Computed values

crystal, case, functional, remark, result
T-phase (P42/nmc) HfO2 (100) film with 8 layers of metal ions and vacuum on both sides, "planes indexed using lattice constants 3.6, 3.6, 5.2 Å, surface oxygen replaced by NH, 1 on each face of the 37 Å² cell", one-shot HSE06 on r²SCAN+rVV10 orbitals and geometries, this method missed its lab check; it may have no barrier to the lower form; sensitive to the arrangement of H; only metastable; the k-mesh can miss a band edge, depth of the bulk valence band maximum below the average of the two surface vacuum levels 7.24 eV
wurtzite GaN, "Mg–F complex (Mg_{Ga}–F_{N}), most favourable atomic arrangement for each defect charge", DD-r²SCAN, not checked against measurements, "lowest principal elastic dipole moment at charge +1 and EF = Ev (positive sign: defect expands the lattice) 6.3 eV; intermediate principal value of the elastic dipole tensor (positive = expansive) for charge state +1, Fermi level at the VBM 9.7 eV; most positive principal value of the elastic dipole tensor for charge state +1, Fermi level pinned at the VBM (positive for an expansive defect) 11.0 eV"
"2L GaS (parallel, AbbA BccB → AbbA CaaC midpoint)", "under 1 GPa of vertical compressive stress, atomic planes lettered upward, capitals mark anions", HSE06-D3(BJ) on r²SCAN+rVV10 geometries, "not checked against measurements; sensitive to the layer spacing, which this method didn't relax", energy (enthalpy) relative to AbbA BccB stacking 25.12 meV per unit cell
the reaction Ru(cymene)(chd)(g) + 5/2 (CH3)3CNH2(g) → Ru(s) + 47/4 C2H4(g) + 5/2 HCN(g), "chd: 1,3-cyclohexadiene, cymene: p-cymene", ωB97M(2) with measured sublimation enthalpies, the same calculation in ωB97M-V missed its lab check, ΔrH(298 K) 12.63 eV